Relaxed structures from a DFT study of interstitial B near the interface of amorphous Al2O3 on amorphous InGaZn4O7

They can include metastable forms and reference structures, such as a clean host or a free molecule. Learned potentials proposed many of the starting structures, and made any amorphous part.

A periodic cell (Al52BGa11In11O155Zn44, charge +3), relaxed in HSE06:
274
Lattice="11 0 0 0 11 0 0 0 25.5228" pbc="T T T"
Al 3.619 1.377 0.043
Zn 3.591 4.409 0.041
Zn 0.554 1.364 0.151
O 5.532 3.889 0.151
O 8.563 7.767 0.17
Zn 2.246 6.974 0.344
Al 10.686 4.609 0.353
Zn 10.519 7.92 0.423
Zn 5.099 8.657 0.386
Ga 6.658 0.511 0.5
O 7.004 9.742 0.578
In 7.577 5.834 0.65
O 3.209 8.847 0.767
Zn 8.637 2.313 1.396
O 3.005 5.623 1.419
O 6.03 7.208 1.42
O 3.967 1.881 1.703
O 10.446 1.57 1.811
O 7.785 3.997 2.041
O 6.889 1.376 2.103
O 10.865 4.485 2.142
O 0.89 7.598 2.087
In 7.756 8.449 2.098
In 5.739 3.197 2.227
Zn 4.475 6.527 2.353
Zn 1.381 5.701 2.558
O 8.705 6.607 2.572
Zn 2.387 8.879 2.59
Zn 10.708 10.887 2.712
O 9.553 9.35 2.923
Ga 3.083 0.954 3.035
O 1.698 10.678 3.009
Zn 0.36 2.777 3.144
O 4.891 4.866 3.265
Zn 10.485 7.666 3.483
In 8.979 4.809 3.6
O 3.812 7.903 3.617
O 6.978 9.572 3.627
Zn 6.33 0.626 3.82
O 2.185 2.403 3.841
O 4.418 10.983 3.838
O 5.508 2.527 4.345
O 1.974 5.433 4.432
Zn 5.296 8.954 4.393
In 3.485 3.843 4.583
Ga 8.677 9.989 4.564
O 10.313 0.142 4.733
O 10.23 3.369 4.696
Zn 5.8 5.701 4.757
O 0.957 8.38 4.835
O 9.986 6.306 5.025
Zn 2.619 7.27 5.043
Zn 1.101 10.335 4.992
O 7.609 4.988 5.243
O 7.696 0.408 5.306
O 6.385 7.344 5.494
Zn 4.294 0.436 5.716
In 0.407 4.823 5.722
Zn 9.421 1.557 5.797
Ga 8.164 6.844 5.84
O 8.944 8.634 5.8
O 4.667 4.654 6.046
In 6.451 3.228 6.115
O 2.417 0.159 6.185
O 5.114 9.688 6.216
In 10.791 7.942 6.537
O 1.827 3.567 6.667
Zn 1.505 1.67 6.822
O 3.238 7.646 6.84
Zn 6.682 10.748 6.854
O 5.407 1.424 7.017
O 8.18 2.41 7.062
Zn 5.245 7.965 7.07
O 0.558 6.145 7.424
Zn 2.801 9.537 7.383
O 10.738 1.418 7.505
O 8.694 6.843 7.686
O 0.834 9.265 7.666
Zn 4.684 5.083 7.936
O 6.24 3.975 8.174
Zn 2.282 6.804 8.275
Zn 9.695 2.786 8.377
Zn 4.219 1.12 8.518
Ga 1.998 3.79 8.509
O 5.635 6.744 8.492
O 6.959 9.893 8.548
Zn 0.093 10.796 8.507
Zn 6.916 2.2 8.628
Zn 7.322 5.575 8.65
O 2.63 2.12 8.948
Zn 10.309 5.672 8.942
O 3.86 10.234 8.896
In 8.289 8.426 9.023
O 8.822 4.407 9.133
O 3.132 5.1 9.108
O 0.44 3.969 9.418
O 9.566 9.993 9.613
O 5.673 1.331 9.902
O 8.587 1.9 9.965
O 2.352 7.632 9.983
Zn 5.662 10.196 10.055
O 1.207 10.95 10.18
O 7.565 7.037 10.385
O 10.412 6.996 10.389
Zn 5.582 7.232 10.367
Ga 8.469 0.185 10.569
In 2.838 9.566 10.616
Ga 8.433 3.593 10.782
In 2.199 1.652 10.957
Zn 3.465 5.099 11.134
Ga 1.056 7.168 11.161
O 4.736 8.774 11.205
Zn 10.851 9.957 11.153
O 6.7 3.738 11.343
Ga 5.452 2.369 11.363
Zn 0.477 4.249 11.375
O 7.134 10.303 11.363
O 3.79 3.182 11.617
O 9.629 4.617 11.682
Zn 8.969 6.676 11.687
O 3.45 0.242 11.821
O 4.958 6.081 11.919
O 9.574 0.064 12.148
O 0.654 2.437 12.114
O 1.693 5.665 12.101
O 0.978 8.764 12.062
Zn 6.478 5.185 12.67
Zn 4.469 7.783 12.848
Ga 10.164 1.593 12.947
Zn 7.888 9.879 13.044
O 5.648 1.502 13.1
O 8.578 2.549 13.114
Al 4.053 0.56 13.425
O 8.176 5.914 13.381
O 8.997 8.345 13.404
Zn 9.369 4.411 13.598
Zn 10.969 8.581 13.74
Zn 4.206 3.362 13.758
O 2.838 7.596 13.841
Ga 7.058 2.274 14.114
Al 1.93 6.081 14.062
O 3.139 1.795 14.176
Zn 1.435 2.651 14.186
O 6.167 3.955 14.248
O 2.853 4.574 14.346
O 0.28 6.765 14.375
O 4.084 10.12 14.438
O 0.009 1.248 14.472
O 10.923 3.99 14.484
Al 8.385 7.187 14.622
O 5.476 8.037 14.578
O 7.06 10.38 14.729
O 1.168 9.704 14.837
Al 2.767 8.971 14.942
B 5.686 6.943 15.345
O 6.94 6.445 15.488
Al 5.54 9.736 15.465
Al 0.248 10.995 15.61
O 7.682 1.793 15.805
Al 6.024 4.615 15.951
O 4.78 6.071 15.957
O 9.604 10.329 15.98
Al 7.987 0.067 16.065
O 1.998 6.078 16.096
O 9.27 7.571 16.087
O 4.625 3.397 16.196
Al 10.887 3.852 16.202
Al 2.929 4.384 16.176
Al 0.277 6.774 16.161
O 1.572 3.207 16.307
O 3.207 8.487 16.592
O 5.303 0.214 16.657
O 7.545 4.288 16.846
O 10.366 5.427 16.842
O 6.257 8.899 16.892
O 0.828 0.54 17.094
O 0.438 8.296 17.129
Al 9.794 8.935 17.064
Al 4.853 1.883 17.153
O 9.844 2.937 17.21
Al 3.488 6.615 17.407
Al 8.01 2.586 17.493
Al 1.61 1.956 17.58
Al 8.745 5.391 17.614
O 7.702 0.011 17.813
O 3.223 4.828 17.89
Al 1.984 8.762 17.895
O 3.295 1.581 17.951
Al 6.053 10.366 18.131
O 6.214 2.49 18.178
Al 6.434 7.692 18.166
O 7.77 6.611 18.436
O 5.024 6.7 18.485
O 2.447 7.277 18.663
O 9.47 9.453 18.71
O 1.109 3.008 18.892
O 2.279 10.13 18.902
O 8.818 1.927 19.05
Al 10.22 3.089 19.126
O 9.16 4.584 19.163
Al 8.945 0.173 19.285
Al 3.355 0.462 19.345
O 6.035 8.984 19.306
O 5.112 0.292 19.411
Al 2.561 4.269 19.453
Al 5.757 3.148 19.749
O 6.451 4.766 20.049
O 3.95 3.151 20.075
O 1.16 5.32 20.058
Al 5.167 5.98 20.11
Al 10.006 8.551 20.11
Al 8.157 5.627 20.202
O 0.733 8.457 20.165
O 10.671 0.282 20.277
Al 2.021 7.005 20.361
O 9.21 7.08 20.439
Al 1.189 10.196 20.468
O 3.557 5.612 20.633
O 7.764 10.879 20.602
Al 5.009 8.694 20.71
O 2.414 0.519 20.839
O 10.579 3.035 20.937
Al 6.132 0.433 21.008
O 3.286 8.381 21.023
O 5.898 2.167 21.193
O 5.839 7.186 21.224
Al 0.623 4.364 21.42
Al 10.764 1.446 21.702
O 9.527 9.223 21.678
O 5.252 10.067 21.719
Al 4.199 2.704 21.865
O 8.408 5.568 22.035
O 2.24 3.763 22.053
O 1.83 6.652 22.147
Al 9.007 7.328 22.202
Al 8.426 10.53 22.255
O 0.938 10.128 22.382
O 9.252 1.165 22.55
Al 3.287 5.375 22.535
Al 2.343 0.375 22.634
O 3.953 1.205 22.798
O 4.717 4.145 22.818
Al 2.955 8.102 22.785
O 6.832 0.386 22.972
O 1.059 1.662 22.982
O 10.82 4.811 22.954
O 7.619 7.958 23.022
Al 5.966 7.243 23.129
O 4.199 6.87 23.18
Al 8.99 4.597 23.349
O 10.43 7.509 23.264
O 7.574 3.419 23.397
Al 10.613 9.331 23.391
Al 5.039 10.601 23.434
O 3.239 9.884 23.513
Al 7.907 1.705 23.553
Al 0.808 6.37 23.656
Al 1.642 3.311 23.796
O 8.955 9.974 23.912
Al 6.054 4.24 23.994
O 2.278 5.122 24.093
O 5.748 8.9 24.1
O 6.53 5.903 24.226
O 1.907 7.899 24.225
Al 7.699 8.908 24.564
O 3.01 2.768 24.779
Al 2.11 9.598 25.025
O 5.05 0.438 25.101
O 0.393 3.2 25.116
O 9.086 4.764 25.124
O 0.288 9.567 25.101
O 8.015 1.493 25.267
O 0.341 6.17 25.424
O 2.179 0.345 25.513

A periodic cell (Al52BGa11In11O155Zn44, charge +2, net moment 1 μB), relaxed in HSE06:
274
Lattice="11 0 0 0 11 0 0 0 25.5228" pbc="T T T"
Al 3.611 1.371 0.042
Zn 3.569 4.407 0.048
Zn 0.544 1.359 0.178
O 5.521 3.909 0.167
O 8.55 7.769 0.165
Al 10.672 4.604 0.348
Zn 2.223 6.987 0.377
Zn 10.505 7.924 0.43
Zn 5.084 8.659 0.374
Ga 6.645 0.51 0.493
O 6.987 9.739 0.572
In 7.564 5.832 0.659
O 3.198 8.855 0.778
Zn 8.629 2.304 1.406
O 2.994 5.62 1.43
O 6.017 7.208 1.409
O 3.958 1.882 1.699
O 10.436 1.562 1.829
O 6.878 1.372 2.098
O 7.777 3.986 2.057
O 10.858 4.485 2.136
O 0.882 7.6 2.079
In 7.746 8.451 2.098
In 5.728 3.196 2.247
Zn 4.473 6.521 2.358
Zn 1.369 5.7 2.575
O 8.688 6.602 2.562
Zn 2.374 8.888 2.621
Zn 10.728 10.89 2.768
O 9.543 9.356 2.925
Ga 3.068 0.955 3.04
O 1.692 10.68 3.043
Zn 0.353 2.787 3.152
O 4.904 4.876 3.292
Zn 10.487 7.678 3.498
In 8.968 4.817 3.615
O 3.809 7.894 3.617
O 6.964 9.553 3.64
Zn 6.335 0.602 3.808
O 2.187 2.43 3.82
O 4.424 10.986 3.805
O 5.496 2.513 4.365
O 1.972 5.437 4.442
Zn 5.271 8.951 4.422
In 3.478 3.855 4.596
Ga 8.67 9.982 4.575
O 10.227 3.376 4.701
O 10.304 0.132 4.766
Zn 5.777 5.737 4.812
O 0.964 8.358 4.816
O 9.987 6.292 5.027
Zn 2.637 7.272 5.07
Zn 1.074 10.314 5.136
O 7.682 0.396 5.315
O 7.597 5.004 5.255
O 6.384 7.368 5.562
Zn 4.32 0.528 5.67
In 0.406 4.825 5.741
Zn 9.435 1.554 5.829
O 8.96 8.616 5.781
Ga 8.161 6.848 5.881
In 6.461 3.234 6.129
O 4.665 4.644 6.063
O 2.465 0.246 6.165
O 5.023 9.726 6.203
In 10.796 7.931 6.541
O 1.829 3.604 6.704
O 3.292 7.651 6.847
Zn 6.646 10.741 6.845
Zn 1.541 1.696 6.898
O 5.432 1.429 7.037
O 8.192 2.414 7.073
Zn 5.366 8.082 7.205
Zn 2.9 9.568 7.326
O 0.573 6.165 7.441
O 0.856 9.421 7.432
O 10.75 1.462 7.521
O 8.733 6.856 7.713
Zn 4.703 5.096 7.948
O 6.264 3.99 8.173
Zn 2.342 6.789 8.254
Zn 9.701 2.816 8.402
O 6.799 9.593 8.388
Zn 4.226 1.121 8.533
O 5.636 6.723 8.544
Zn 0.12 10.811 8.497
Ga 2.001 3.817 8.552
Zn 6.934 2.234 8.662
Zn 7.335 5.594 8.71
O 2.625 2.124 8.942
O 3.874 10.235 8.907
Zn 10.313 5.702 8.979
O 3.161 5.105 9.139
In 8.317 8.424 9.108
O 8.837 4.424 9.175
O 0.455 4.011 9.473
O 9.584 10.028 9.571
O 5.699 1.301 9.895
O 2.303 7.675 9.918
O 8.603 1.94 9.982
Zn 5.693 10.142 10.005
O 1.23 10.935 10.147
O 7.588 7.014 10.426
O 10.401 7.027 10.421
Zn 5.601 7.199 10.426
Ga 8.575 0.241 10.619
In 2.882 9.536 10.644
Ga 8.443 3.626 10.837
In 2.187 1.642 10.963
Ga 1.067 7.181 11.143
Zn 3.517 5.084 11.173
O 4.781 8.769 11.229
Zn 10.903 9.958 11.167
O 7.234 10.235 11.224
O 6.683 3.725 11.32
Ga 5.457 2.338 11.365
Zn 0.453 4.276 11.446
O 3.79 3.147 11.613
O 3.401 0.207 11.839
O 9.607 4.659 11.768
Zn 8.97 6.773 11.814
O 4.981 6.076 11.981
O 9.673 0.106 12.127
O 0.681 2.462 12.142
O 1.738 5.69 12.086
O 1.052 8.765 12.07
Zn 6.452 5.097 12.729
O 5.616 1.418 13.046
Ga 10.182 1.633 12.994
Zn 4.83 7.853 13.005
Zn 7.768 9.743 12.985
O 8.556 2.51 13.127
O 9.09 8.317 13.32
Al 4.05 0.489 13.423
O 8.053 5.957 13.449
Zn 9.249 4.465 13.691
Zn 10.985 8.573 13.741
Zn 4.225 3.258 13.808
O 3.064 7.55 13.864
Al 2.051 6.082 13.968
O 6.496 8.504 14.038
Ga 7.085 2.01 14.149
O 3.137 1.7 14.213
Zn 1.458 2.657 14.214
O 6.181 3.773 14.254
O 2.834 4.508 14.322
O 0.441 6.788 14.365
O 4.239 9.998 14.399
O 0.06 1.215 14.483
O 10.84 3.945 14.478
Al 7.934 7.412 14.541
O 7.213 10.874 14.633
O 1.268 9.676 14.831
Al 2.861 8.919 14.963
Al 5.831 9.81 15.263
O 6.576 6.325 15.428
B 5.295 6.688 15.404
Al 0.324 10.952 15.607
O 7.827 1.938 15.909
Al 6.036 4.49 15.921
O 9.662 10.313 15.967
Al 8.161 0.233 16.104
O 4.528 5.78 16.061
Al 0.413 6.725 16.123
O 8.85 7.623 16.078
O 4.613 3.307 16.19
Al 10.891 3.896 16.193
Al 2.995 4.379 16.191
O 2.031 6.015 16.157
O 1.575 3.235 16.312
O 5.363 0.257 16.578
O 3.133 8.417 16.629
O 7.556 4.368 16.846
O 10.335 5.507 16.766
O 6.24 8.92 16.764
Al 9.661 8.868 17.008
O 0.849 0.543 17.096
O 0.33 8.241 17.069
Al 4.865 1.852 17.178
O 9.913 2.994 17.265
Al 8.052 2.719 17.542
Al 3.386 6.543 17.477
Al 1.605 1.977 17.577
Al 8.723 5.532 17.55
O 7.724 10.972 17.795
O 3.287 1.562 17.949
Al 1.887 8.729 17.883
O 3.191 4.756 17.966
Al 6.044 10.367 18.026
Al 6.365 7.702 18.058
O 6.223 2.535 18.185
O 4.961 6.714 18.461
O 7.698 6.652 18.458
O 2.332 7.246 18.677
O 9.475 9.444 18.682
O 1.119 2.979 18.941
O 2.242 10.092 18.89
O 8.828 1.936 19.045
Al 10.226 3.129 19.125
O 9.122 4.624 19.099
O 5.962 8.991 19.206
Al 8.945 0.171 19.26
O 5.108 0.302 19.342
Al 3.334 0.422 19.313
Al 2.526 4.221 19.511
Al 5.736 3.161 19.751
O 3.941 3.129 20.117
O 6.417 4.779 20.05
O 1.118 5.31 20.08
Al 5.135 5.994 20.088
Al 9.977 8.556 20.093
Al 8.12 5.648 20.167
O 0.701 8.452 20.178
O 10.663 0.281 20.278
Al 1.972 6.993 20.379
O 9.201 7.077 20.426
Al 1.173 10.184 20.466
O 3.536 5.605 20.643
O 7.763 10.869 20.581
Al 4.984 8.701 20.657
O 2.424 0.48 20.828
Al 6.125 0.42 20.932
O 10.531 3.056 20.945
O 3.268 8.371 21.014
O 5.914 2.15 21.18
O 5.821 7.209 21.192
Al 0.577 4.376 21.446
Al 10.741 1.456 21.688
O 9.508 9.22 21.669
O 5.243 10.074 21.672
Al 4.236 2.675 21.873
O 8.385 5.568 22.015
O 2.194 3.781 22.055
O 1.812 6.653 22.16
Al 8.999 7.326 22.188
Al 8.409 10.528 22.245
O 0.93 10.116 22.381
O 9.234 1.165 22.543
Al 3.267 5.362 22.533
Al 2.333 0.362 22.62
O 3.947 1.189 22.795
O 4.702 4.125 22.828
Al 2.949 8.095 22.782
O 6.824 0.369 22.972
O 1.051 1.657 22.956
O 10.782 4.825 22.974
O 7.61 7.955 23.009
Al 5.955 7.244 23.105
O 4.193 6.856 23.167
Al 8.951 4.61 23.348
O 10.418 7.509 23.26
O 7.549 3.416 23.399
Al 10.6 9.329 23.386
Al 5.039 10.603 23.406
Al 7.889 1.7 23.548
O 3.235 9.875 23.503
Al 0.796 6.373 23.67
Al 1.633 3.299 23.793
O 8.945 9.972 23.906
Al 6.036 4.244 24.005
O 2.264 5.115 24.1
O 5.736 8.899 24.082
O 6.528 5.904 24.211
O 1.91 7.89 24.235
Al 7.687 8.904 24.555
O 3.005 2.761 24.773
Al 2.104 9.593 25.023
O 5.041 0.437 25.088
O 0.383 3.19 25.114
O 9.065 4.759 25.128
O 0.281 9.561 25.094
O 8.005 1.494 25.265
O 0.323 6.169 25.429
O 2.167 0.343 25.507

A periodic cell (Al52BGa11In11O155Zn44, charge +1), relaxed in HSE06:
274
Lattice="11 0 0 0 11 0 0 0 25.5228" pbc="T T T"
Al 3.655 1.362 -0.001
Zn 3.607 4.395 0.04
Zn 0.577 1.35 0.149
O 5.544 3.895 0.152
O 8.594 7.785 0.172
Al 10.723 4.603 0.305
Zn 2.322 6.941 0.27
Zn 5.112 8.659 0.342
Zn 10.554 7.919 0.414
Ga 6.681 0.519 0.479
In 7.602 5.851 0.644
O 7.041 9.753 0.562
O 3.222 8.838 0.751
Zn 8.633 2.327 1.392
O 3.001 5.62 1.415
O 6.012 7.223 1.402
O 3.978 1.866 1.666
O 10.435 1.555 1.784
O 7.762 3.995 2.028
O 6.892 1.36 2.093
O 10.875 4.487 2.081
O 0.832 7.622 2.098
In 7.725 8.461 2.099
In 5.733 3.193 2.24
Zn 4.47 6.533 2.353
Zn 1.343 5.731 2.518
O 8.635 6.592 2.537
Zn 2.353 8.882 2.553
Zn 10.643 10.899 2.742
Ga 3.043 0.96 2.982
O 9.496 9.35 2.97
O 1.65 10.679 2.99
Zn 0.294 2.812 3.119
O 4.85 4.864 3.268
Zn 10.438 7.66 3.505
In 8.86 4.832 3.633
O 3.762 7.902 3.603
O 2.141 2.425 3.737
O 6.918 9.554 3.655
O 4.354 0.007 3.828
Zn 6.277 0.626 3.816
O 5.556 2.511 4.319
O 1.883 5.47 4.421
Zn 5.242 8.919 4.448
In 3.361 3.873 4.543
O 10.127 3.401 4.629
Ga 8.61 9.975 4.606
O 10.247 0.141 4.766
Zn 5.703 5.711 4.81
O 0.878 8.396 4.855
O 9.852 6.337 5.012
Zn 2.563 7.307 5.046
Zn 1.058 10.346 4.975
O 7.637 0.403 5.347
O 7.513 5.003 5.285
O 6.275 7.346 5.598
Zn 4.17 0.442 5.704
In 0.282 4.839 5.688
Zn 9.331 1.488 5.932
O 8.84 8.636 5.875
O 4.563 4.606 5.999
Ga 8.054 6.839 5.951
In 6.369 3.208 6.141
O 2.32 0.131 6.217
O 4.975 9.704 6.211
O 1.596 3.459 6.571
In 10.706 8.02 6.558
O 3.169 7.699 6.832
Zn 6.552 10.766 6.835
Zn 1.332 1.561 6.939
O 5.281 1.42 7.006
O 8.114 2.454 7.148
Zn 5.223 8.06 7.239
O 0.336 6.169 7.364
Zn 2.731 9.546 7.458
O 10.558 1.329 7.61
O 8.474 6.827 7.824
O 0.756 9.27 7.757
Zn 4.516 5.074 7.882
O 6.087 4.009 8.141
Zn 2.079 6.785 8.134
Ga 1.775 3.729 8.419
O 6.688 9.642 8.384
Zn 4.119 1.246 8.544
Zn 9.598 2.796 8.54
O 5.429 6.742 8.655
Zn 10.961 10.747 8.679
Zn 6.905 2.378 8.757
O 2.853 5.095 8.765
O 2.401 2.039 8.874
Zn 7.053 5.603 8.861
Zn 10.052 5.712 8.908
O 3.793 10.271 9.024
In 8.098 8.419 9.2
O 0.166 3.916 9.28
O 8.559 4.459 9.335
O 9.351 10.039 9.692
O 5.606 1.453 9.911
O 2.465 7.584 9.854
Zn 5.598 10.373 9.857
O 8.418 1.972 10.157
Zn 4.33 6.671 10.293
O 10.506 6.95 10.323
O 1.04 10.875 10.338
Ga 8.321 0.223 10.743
O 7.528 7.247 10.782
In 2.771 9.525 10.751
In 2.108 1.563 10.981
Ga 8.286 3.695 11.036
Ga 1.167 7.047 11.079
Zn 0.254 4.247 11.242
Zn 10.639 9.733 11.284
O 6.918 10.172 11.284
Ga 5.342 2.458 11.436
O 3.593 2.995 11.532
O 6.524 3.898 11.506
Zn 3.438 4.918 11.614
O 4.421 8.349 11.683
O 3.502 0.18 11.814
O 9.505 4.792 11.844
Zn 9.143 6.857 11.891
O 1.223 8.684 11.908
O 0.555 2.493 12.006
O 1.471 5.525 12.141
Zn 6.487 8.287 12.104
O 9.442 0.23 12.22
O 9.627 8.646 12.673
B 4.263 7.551 12.857
Ga 10.16 1.738 12.965
Zn 6.443 5.271 12.959
O 5.649 1.585 13.127
O 5.357 6.8 13.126
O 8.6 2.725 13.214
Al 4.162 0.471 13.402
Zn 8.389 9.921 13.392
Zn 0.349 8.65 13.644
O 8.133 6.143 13.706
O 3.183 7.665 13.673
Zn 9.323 4.63 13.816
Al 1.393 5.473 14.067
O 6.971 8.69 14.093
Zn 4.365 3.136 14.227
O 2.808 4.362 14.236
O 0.295 6.869 14.245
O 3.196 1.571 14.265
Ga 7.151 2.217 14.276
Zn 1.579 2.591 14.275
O 0.14 1.247 14.378
O 6.255 3.953 14.44
O 0.069 4.168 14.433
O 4.456 10.005 14.382
O 7.357 0.094 14.652
O 1.49 9.754 14.784
Al 3.074 8.915 14.9
Al 7.771 7.346 14.978
Al 6.036 9.925 15.228
Al 0.492 0.025 15.539
O 9.221 7.888 15.885
O 9.798 10.473 15.929
O 8.006 2.058 15.973
O 1.454 5.649 16.03
O 4.333 5.712 16.035
Al 0 6.897 15.983
Al 5.937 4.854 16.07
Al 8.294 0.366 16.152
O 4.647 3.265 16.247
Al 3.043 4.418 16.19
O 6.81 6.506 16.177
O 1.699 3.153 16.289
Al 0.166 4.204 16.273
O 3.237 8.302 16.533
O 5.498 0.277 16.583
O 10.013 5.602 16.611
O 6.479 9.002 16.677
O 7.405 4.31 17.041
O 0.438 8.306 17.028
Al 9.836 9.073 17.017
O 0.959 0.537 17.071
Al 4.959 1.838 17.23
O 10.132 3.178 17.261
Al 3.631 6.501 17.486
Al 1.703 1.97 17.584
Al 8.104 2.769 17.614
Al 8.593 5.459 17.61
Al 6.479 7.532 17.766
Al 2.021 8.67 17.79
O 7.86 10.971 17.807
O 3.379 1.519 17.984
O 3.123 4.777 17.969
Al 6.182 10.301 17.991
O 6.305 2.422 18.291
O 5.127 6.577 18.45
O 7.823 6.697 18.595
O 2.492 7.231 18.628
O 9.611 9.474 18.712
O 2.319 10.034 18.831
O 9.004 1.929 18.975
O 1.236 2.945 18.981
O 5.989 8.862 19.047
Al 10.35 3.169 19.085
O 9.147 4.587 19.138
O 5.197 0.199 19.335
Al 9.062 0.183 19.268
Al 3.428 0.329 19.277
Al 2.586 4.204 19.523
Al 5.82 3.159 19.787
O 4.027 3.146 20.136
O 6.509 4.755 20.114
O 1.184 5.322 20.054
Al 5.249 5.982 20.106
Al 10.082 8.519 20.094
Al 8.206 5.678 20.189
O 0.802 8.427 20.174
O 10.762 0.284 20.287
Al 2.079 6.986 20.329
Al 1.26 10.155 20.428
O 9.402 7.014 20.488
O 3.625 5.615 20.641
Al 5.093 8.687 20.566
O 7.851 10.887 20.568
O 2.53 0.41 20.798
Al 6.195 0.395 20.885
O 10.594 3.081 20.934
O 3.37 8.363 20.975
O 5.982 2.114 21.197
O 5.91 7.215 21.198
Al 0.621 4.416 21.425
O 5.357 10.031 21.645
Al 10.807 1.48 21.663
O 9.574 9.218 21.655
Al 4.323 2.655 21.87
O 2.229 3.808 22.04
O 8.397 5.601 22.047
O 1.879 6.655 22.129
Al 9.07 7.334 22.205
Al 8.481 10.532 22.236
O 1.012 10.088 22.376
O 9.3 1.179 22.531
Al 3.328 5.366 22.511
Al 2.403 0.339 22.584
Al 3.022 8.098 22.733
O 4.01 1.173 22.782
O 4.753 4.115 22.826
O 1.129 1.646 22.915
O 6.898 0.35 22.981
O 10.821 4.858 22.955
O 7.677 7.971 23.017
Al 6.019 7.255 23.087
O 4.254 6.859 23.162
Al 8.993 4.619 23.337
O 10.475 7.526 23.282
O 7.596 3.418 23.393
Al 10.67 9.337 23.375
Al 5.116 10.585 23.373
Al 7.943 1.701 23.533
O 3.314 9.866 23.479
Al 0.85 6.385 23.635
Al 1.688 3.292 23.755
O 9.02 9.983 23.898
Al 6.082 4.248 24.001
O 2.324 5.126 24.09
O 5.796 8.9 24.077
O 6.565 5.911 24.22
O 1.965 7.902 24.188
Al 7.751 8.924 24.551
O 3.048 2.757 24.745
Al 2.153 9.59 24.984
O 5.087 0.425 25.066
O 0.422 3.181 25.064
O 9.109 4.771 25.113
O 0.337 9.563 25.09
O 8.04 1.505 25.253
O 0.39 6.172 25.407
O 2.21 0.339 25.479
